Calculated properties

Compound & System & Functional & Remark & Core-level Co 2p3/2 binding-energy shift (relative to the substrate's own line) [eV] \\
\hline
bare Co(0001) & surface Co atom (bonded to 9 Co, and to 2 C of the adsorbate; 0.1 Å above the adsorbate-free surface's top heavy atom; one of 2 alike) beside reacted thiophene (rearranged), coverage 1.19 per nm² & PBEsol ΔSCF on r²SCAN+rVV10 geometries & its lab check passed, but had no case like this; other products may be lower; about the mean of a spin-split line & -0.03 \\
bare CoSi2(111), ending in a Si-Co-Si trilayer & surface Co atom (bonded to 7 Si, and to S of the adsorbate; 0.7 Å below the adsorbate-free surface's top heavy atom) beside reacted SOCl2 (split into OS (on Co and Si) and 2 × Cl (on Co and Si)), coverage 0.91 per nm² & PBEsol ΔSCF on r²SCAN+rVV10 geometries & its lab check passed, but had no case like this; other products may be lower & 0.00 \\